Calculated properties

rev-vdW-DF2 gives an ordered monolayer of the phosphonic acid C8H19O3P (R-PO(OH)2 → RPO3H* + ½ H2, R = octyl) on bare Mo(110) substrate (surface density 4.09 molecules per nm², 2 in each cell) (remark: not checked against measurements) a reaction energy per molecule (from the uncoated surface and the gas, negative if favourable) of -3.33 eV, a reaction energy per area (from the uncoated surface and the gas, negative if favourable) of -13.6 eV/nm² and a work function of the uncoated surface of 4.83 eV. r²SCAN+rVV10 on rev-vdW-DF2 geometries gives an ordered monolayer of the phosphonic acid C11H25O3P (R-PO(OH)2 → RPO3H* + H*, R = undecyl, H* on a surface anion) on pristine (001) facet of monoclinic-phase WO3 (surface density 3.69 molecules per nm², 2 in each cell) (remark: not checked against measurements; protons moved, so the layer isn't quite the equation's product) a reaction energy per molecule (from the uncoated surface and the gas, negative if favourable) of -2.89 eV. rev-vdW-DF2 gives an ordered monolayer of the silanetriol C12H12O3Si (O-H* + R-Si(OH)3 → O-Si(OH)2R* + H2O, R = biphenyl-4-yl) on hydroxylated (0001) surface of α-Al2O3 with a bridging OH coverage of 15.3 per nm² (surface density 5.11 molecules per nm², 2 in each cell) (remark: not checked against measurements; the silanes aren't cross-linked) a reaction energy per molecule (from the uncoated surface and the gas, negative if favourable) of 0.28 eV and a reaction energy per area (from the uncoated surface and the gas, negative if favourable) of 1.4 eV/nm². optB88-vdW on rev-vdW-DF2 geometries predicts that an ordered monolayer of the alkene C10H20 (Si-H* + R-CH=CH2 → Si-CH2CH2R*, R = octyl) on H-passivated Si(111) surface with one H per top-layer Si (surface density 5.21 molecules per nm², 2 in each cell) (remark: not checked against measurements) has a reaction energy per molecule (from the uncoated surface and the gas, negative if favourable) of -1.71 eV. rev-vdW-DF2 gives an ordered monolayer of the phosphonic acid C12H27O3P (R-PO(OH)2 → RPO3H* + ½ H2, R = dodecyl) on bare Ag(111) substrate (surface density 4.63 molecules per nm², 1 in each cell) (remark: not checked against measurements) a reaction energy per molecule (from the uncoated surface and the gas, negative if favourable) of -1.96 eV, a reaction energy per area (from the uncoated surface and the gas, negative if favourable) of -9.1 eV/nm² and a work function of the uncoated surface of 4.77 eV. optB88-vdW on rev-vdW-DF2 geometries gives an ordered monolayer of the thiol C12H26S (R-SH → RS* + H*, R = dodecyl, H* on a surface anion) on clean anatase TiO2(101) surface (surface density 5.17 molecules per nm², 2 in each cell) (remark: not checked against measurements; protons moved, so the layer isn't quite the equation's product) a reaction energy per molecule (from the uncoated surface and the gas, negative if favourable) of -2.16 eV. r²SCAN+rVV10 on rev-vdW-DF2 geometries predicts that an ordered monolayer of the carboxylic acid C11H5F17O2 (R-COOH → RCOO* + ½ H2, R = 1H,1H,2H,2H-perfluorodecyl) on bare Cu(100) substrate (surface density 2.25 molecules per nm², 1 in each cell) (remark: not checked against measurements) has a reaction energy per molecule (from the uncoated surface and the gas, negative if favourable) of -2.02 eV and a work function of the uncoated surface of 4.65 eV. r²SCAN+rVV10 on rev-vdW-DF2 geometries gives an ordered monolayer of the alkyne C20H38 (R-C≡CH → RCC* + ½ H2, R = octadecyl) on bare Au(111) substrate (surface density 3.92 molecules per nm², 2 in each cell) (remark: not checked against measurements; without the herringbone reconstruction) a reaction energy per molecule (from the uncoated surface and the gas, negative if favourable) of -1.39 eV and a work function of the uncoated surface of 5.30 eV. rev-vdW-DF2 predicts that an ordered monolayer of the amine C18H39N (R-NH2 → RNH2*, R = octadecyl) on clean TiN(100) surface (surface density 3.2 molecules per nm², 2 in each cell) (remark: not checked against measurements) has a reaction energy per molecule (from the uncoated surface and the gas, negative if favourable) of -2.35 eV, a reaction energy per area (from the uncoated surface and the gas, negative if favourable) of -7.5 eV/nm² and a work function of the uncoated surface of 3.19 eV. optB88-vdW on rev-vdW-DF2 geometries predicts that an ordered monolayer of the phosphonic acid C11H25O3P (R-PO(OH)2 → RPO3H* + H*, R = undecyl, H* on a surface anion) on pristine (-111) facet of monoclinic-phase ZrO2 (surface density 2.25 molecules per nm², 1 in each cell) (remark: not checked against measurements; protons moved, so the layer isn't quite the equation's product) has a reaction energy per molecule (from the uncoated surface and the gas, negative if favourable) of -4.53 eV. optB88-vdW on rev-vdW-DF2 geometries gives an ordered monolayer of the thiol C12H26S (R-SH → RS* + ½ H2, R = dodecyl) on bare Ta(110) substrate (surface density 4.35 molecules per nm², 1 in each cell) (remark: not checked against measurements) a reaction energy per molecule (from the uncoated surface and the gas, negative if favourable) of -3.98 eV. optB88-vdW on rev-vdW-DF2 geometries predicts that an ordered monolayer of the thiol C11H24OS (R-SH → RS* + ½ H2, R = 11-hydroxyundecyl) on bare Co(0001) substrate (surface density 4.76 molecules per nm², 1 in each cell) (remark: not checked against measurements) has a reaction energy per molecule (from the uncoated surface and the gas, negative if favourable) of -2.97 eV. BEEF-vdW on rev-vdW-DF2 geometries predicts that an ordered monolayer of the alcohol C12H26O (R-OH → RO* + H*, R = dodecyl, H* on a surface anion) on pristine (001) facet of monoclinic-phase HfO2 (surface density 3.79 molecules per nm², 1 in each cell) (remark: not checked against measurements) has a reaction energy per molecule (from the uncoated surface and the gas, negative if favourable) of -2.23 eV. optB88-vdW on rev-vdW-DF2 geometries predicts that an ordered monolayer of the sulfonic acid C8H18O3S (R-SO3H → RSO3* + ½ H2, R = octyl) on bare Ru(0001) substrate (surface density 3.97 molecules per nm², 1 in each cell) (remark: not checked against measurements) has a reaction energy per molecule (from the uncoated surface and the gas, negative if favourable) of -2.69 eV. optB88-vdW on rev-vdW-DF2 geometries predicts that an ordered monolayer of the amine C10H6F17N (R-NH2 → RNH2*, R = 1H,1H,2H,2H-perfluorodecyl) on clean Cu2O(111) surface (surface density 1.61 molecules per nm², 1 in each cell) (remark: not checked against measurements; a non-stoichiometric surface may be more stable; includes a rearrangement of the surface; the reference surface relaxed to a lower form) has a reaction energy per molecule (from the uncoated surface and the gas, negative if favourable) of -2.88 eV.